DFT results

r2SCAN+U predicts that LiNi3O4 [C2/m, monoclinic] has a modulus of rigidity (G) of 96 GPa and a tensile modulus of 244 GPa.
G0W0 with spin-orbit coupling predicts that Na2ZnSi3O8 [P21] has a theoretical E_gap of 7.50 eV.
r2SCAN gives a (112)-oriented MnCoAs surface [Pnma, orthorhombic] an E_surf of 1.19 J/m2.
PBEsol predicts that Sr3Ni4As4 [C2/m, monoclinic] (remark: relaxed again into space group Immm) has an electron-phonon resistivity at 300 K of 67.8 μΩ cm.
r2SCAN predicts that a (01-12)-oriented TbScAgGa3 surface [P3m1, trigonal] has an E_surf of 1.22 J/m2.
r2SCAN, harmonic gives Ag2MgGeO4 [I-4, tetragonal] a r2SCAN frequency of the lowest optical mode at Γ (negative values denote imaginary frequencies) of 45 cm⁻¹, a r2SCAN maximum zone-center phonon frequency without the nonanalytic correction of 771 cm⁻¹, a lowest phonon frequency at cell-doubling wave vectors from r2SCAN (negative values denote imaginary modes) of 20 cm⁻¹, a r2SCAN imaginary soft-mode frequency (most negative value, 0 if none) of 0 cm⁻¹, an ω_max (r2SCAN) of 786 cm⁻¹ and a r²SCAN mean phonon frequency of 318 cm⁻¹.
r2SCAN gives TbGaO3 [Pnma, orthorhombic] (remark: 4f levels left out) a theoretical E_gap of 4.78 eV.
r2SCAN predicts that Fe4GaAl3 [Pmmm, orthorhombic] has a magnetization M of 0.00 μB per atom.
r2SCAN predicts that CrB-type niobium monoboride [Cmcm, orthorhombic] (spin-orbit: if heavy) has a ρ(300 K) for 8 nm × 8 nm wire (r2SCAN, SOC-corrected where applicable) of 23.8 μΩ cm.
Ziman's formula (on r2SCAN's electron-phonon coupling, with PBEsol's spin-orbit correction) gives AgI2 [C2/m, monoclinic] a (1/ρ)(dρ/dT) of the phonon-limited resistivity at 300 K in r2SCAN with any SOC correction of 0.339 % per K.
PBEsol predicts that Ca2Co4Ge3P [P4mm, tetragonal] has a theoretical E_gap of 0.00 eV.
r2SCAN predicts that Au3Hg7 [Im-3m, cubic] has a V/N of 23.7 Å³/atom.
r2SCAN gives a (011)-oriented Er3Cu4Ge4 surface [Immm, orthorhombic] an E_surf of 1.41 J/m2.
the Boltzmann equation for a metal (on r2SCAN's electron-phonon coupling, with PBEsol's spin-orbit correction) predicts that Ca4MgPb3 [I4/mcm, tetragonal] has an electron mean free path λ at 300 K (r2SCAN, with any SOC correction) of 4.3 nm, a phonon contribution to the electrical resistivity at 300 K at the r2SCAN level, with any spin-orbit coupling (SOC) correction included of 125.64 μΩ cm, a ρ(300 K) for 8 nm × 8 nm wire (r2SCAN, SOC-corrected where applicable) of 80.6 μΩ cm, a Drude relaxation time at 300 K (r2SCAN, with any spin-orbit correction) of 10.7 fs, a ratio of worst-direction to best-direction resistivity in r2SCAN, after any SOC correction of 2.79 and a minimum over directions of the phonon-limited resistivity ρ at 300 K (r2SCAN, with SOC correction if any) of 71.86 μΩ cm.
HSE06 predicts that Er2Si2O7 [C2/m] has a static k value of 8.3.
r2SCAN+rVV10 predicts that zinc-blende magnesium selenide [F-43m, cubic] has a V/N of 26.0 Å³/atom.